According to DFT (r2SCAN), tetragonal Y₃AgCu₂(110) surface (P4/mmm, no. 123) (4.9-Å-thick slab) has an E_surf of 1.11 J/m^2.
At the DFT (PBEsol) level, Zn substituting for Al (site 3 of 4) in GaAl2N2As (P3m1) (1 in 16) shows a density of states within about 0.4 eV of the Fermi energy of 0.105 states/eV per atom.
At the DFT (LDA) level, a sheet of Ge3As2P (C2/m) (2 layers) shows an ionization potential (IP) of 5.16 eV.
According to GAM, Pt_Co in tetragonal SrCoRuGe₂ (I4̄m2, no. 119) (1/5 substitution) has a ΔE_sub of -1.55 eV.
At the DFT (PBEsol) level, Hf_Y in orthorhombic YIrSi (Pnma, no. 62) (doped with 6.25% hafnium) shows a density of states within about 0.4 eV of the Fermi energy of 0.429 states/eV per atom.
According to optPBE-vdW, In_Ge (next to 1 Ga and 2 Ge) in monoclinic Ca₃Ga₂Ge₄ (C2/m, no. 12) (1/12 substitution) has a density of states within about 0.4 eV of the Fermi energy of 0.238 states/eV per atom.
At the DFT (PBEsol) level, neutral V_P (site 5 of 7) in monoclinic Ga₇AlP₇As (Cm, no. 8) (32-atom supercell, referenced to the pure elements) shows a ΔE_f of 3.14 eV.
According to DFT (PBEsol), Mo_W (4-fold site) in monoclinic ErAgW₂O₈ (C2/m, no. 12) (1/4 substitution) has a total spin moment per cell of 6 μ_B and a largest on-site spin moment of 2.885 μ_B.
At the DFT (PBEsol) level, tetragonal GeSiC(110) surface (I4₁md, no. 109) (14.2-Å-thick slab) shows an ionization potential (IP) of 5.16 eV.
At the DFT (r2SCAN) level, MgLaAg (P-62m) shows a computed electronic band gap of 0.00 eV.
At the DFT (r2SCAN) level, a neutral Ag vacancy (site 2 of 3) in HfAg3 (P4/nmm) (32-atom cell) shows a density of states within about 0.4 eV of the Fermi energy of 0.324 states/eV per atom.
According to SevenNet-0 (machine-learned potential), Zr3Ni4As2Sb2 (I-42m) has a second-order elastic constant C44 of 37.73 GPa, a highest zone-center phonon frequency of the computed cell of 225.6 cm⁻¹, a Poisson's ratio (Hill) of 0.335, an aggregate compressional wave velocity V_P of 4.979 km s⁻¹, a transverse sound velocity v_t of the polycrystalline aggregate of 2.481 km s⁻¹ and an elastic-constant Debye temperature T_D of 309.2 K.
At the BEEF-vdW level, a (11-20) film of RuCu (approximately 8 Å thick, with Mn on the outermost Ru sites) shows a magnetic moment per atom of 0.61 μB/atom.
According to DFT (r2SCAN), Br_Se in a sheet of NiSe₂ (nickel diselenide) (doped with 5.56% bromine) has a total spin moment per cell of 1 μ_B and a largest on-site spin moment of 0.403 μ_B.
At the DFT (PBEsol) level, orthorhombic BaEu₂NiO₅(100) surface (Immm, no. 71) (5.7-Å-thick slab) shows an average nearest-neighbour interatomic distance of 2.145 angstrom, a vertical distance between the film's topmost and bottommost nuclei of 4.162 angstrom and a shortest interatomic distance of 1.862 angstrom.
At the BEEF-vdW level, monoclinic Zr₂PdSe₆(100) surface (C2/m, no. 12) (9.9-Å-thick slab) (remark: doubtful: the gap is so narrow that the bands may be crossed or inverted) shows a computed minimum direct energy gap of 0.212 eV.